First-principles data

Q: What does r²SCAN-D4//ωB97X-D3(BJ) give for the gas-phase dissociative ionization e⁻ + InMe(OH)2 → In(OH)2⁺ + CH3 + 2 e⁻ (remark: not checked against measurements)?
A: The thermochemical onset at 0 K is 10.14 eV.

Q: What does r²SCAN-D4//ωB97X-D3(BJ) give for the gas-phase dissociative ionization e⁻ + GaMe2(iPr) → GaMe2 + iPr⁺ + 2 e⁻ (remark: not checked against measurements)?
A: The thermochemical onset at 0 K is 9.95 eV.

Q: What does ωB97M-V//ωB97X-D3(BJ) give for the gas-phase dissociative electron attachment e⁻ + GaCl(NEtMe) → GaCl⁻ + NEtMe (remark: not checked against measurements)?
A: The thermochemical onset at 0 K is 0.57 eV.

Task: estimate the r²SCAN-D4//ωB97X-D3(BJ) result for the gas-phase dissociative ionization e⁻ + GaH3(thf) → GaH3 + THF⁺ + 2 e⁻ (thf: tetrahydrofuran) (remark: not checked against measurements).
Answer: thermochemical onset at 0 K 9.67 eV

Task: estimate the CCSD(T)//ωB97X-D3(BJ) result for the reaction AlO(OH)(g) + e⁻ → AlO(g) + OH⁻(g) (remark: not checked against measurements).
Answer: thermochemical onset at 0 K 3.08 eV

Task: estimate the B2GP-PLYP-D3(BJ)//ωB97X-D3(BJ) result for H⁻ production by DEA to gas-phase MoH2F2 with MoHF2 as the neutral fragment (remark: not checked against measurements; a ground state's spin is unsure).
Answer: thermochemical onset at 0 K 2.01 eV

Task: estimate the ωB97M-V//ωB97X-D3(BJ) result for the gas-phase ion-pair formation e⁻ + InMe2(OSiMe3) → InMe2⁺ + OSiMe3⁻ + e⁻ (remark: not checked against measurements).
Answer: thermochemical onset at 0 K 7.14 eV

Task: estimate the CCSD(T)//ωB97X-D3(BJ) result for the gas-phase ion-pair formation e⁻ + SnEtCl → SnEt⁺ + Cl⁻ + e⁻ (remark: not checked against measurements).
Answer: thermochemical onset at 0 K 7.15 eV

Q: What does ωB97M-V//ωB97X-D3(BJ) give for the gas-phase dissociative electron attachment e⁻ + SiH3(nPr) → SiH3⁻ + nPr (remark: not checked against measurements)?
A: The thermochemical onset at 0 K is 2.19 eV.

Task: estimate the CCSD(T)//ωB97X-D3(BJ) result for the gas-phase dissociative ionization e⁻ + AlCl(NH2) → AlCl⁺ + NH2 + 2 e⁻ (remark: not checked against measurements).
Answer: thermochemical onset at 0 K 11.71 eV

Q: What does r²SCAN-D4//ωB97X-D3(BJ) give for the gas-phase ion-pair formation e⁻ + Hf(SMe)4 → Hf(SMe)3⁺ (rearranged) + SMe⁻ + e⁻ (remark: not checked against measurements)?
A: The thermochemical onset at 0 K is 8.36 eV.

Q: What does CCSD(T)//ωB97X-D3(BJ) give for dissociative electron attachment to gas-phase FeBr2 yielding FeBr⁻ + Br (remark: not checked against measurements)?
A: The thermochemical onset at 0 K is 2.36 eV.

Task: estimate the PBE0-D3(BJ)//ωB97X-D3(BJ) result for Cl⁻ production by DEA to gas-phase IrCl(PF3)2 with Ir(PF3)2 as the neutral fragment (remark: not checked against measurements).
Answer: thermochemical onset at 0 K 0.93 eV

Q: What does B2GP-PLYP-D3(BJ)//ωB97X-D3(BJ) give for the gas-phase electron-impact dissociative ionization AuCl(PH3) + e⁻ → PH3⁺ + AuCl + 2e⁻ (remark: not checked against measurements)?
A: The thermochemical onset at 0 K is 12.21 eV.

Q: What does PBE0-D3(BJ)//ωB97X-D3(BJ) give for the gas-phase dissociative ionization e⁻ + BCl(NMe2) → BCl + NMe2⁺ + 2 e⁻ (remark: not checked against measurements; a ground state's spin is unsure; the ion is taken intact, though it has a lower isomer)?
A: The thermochemical onset at 0 K is 12.57 eV.

Q: What does r²SCAN-D4//ωB97X-D3(BJ) give for Cl⁻ production by DEA to gas-phase TaCl5(NH3) with TaCl4(NH3) as the neutral fragment (remark: not checked against measurements)?
A: The thermochemical onset at 0 K is 0.37 eV.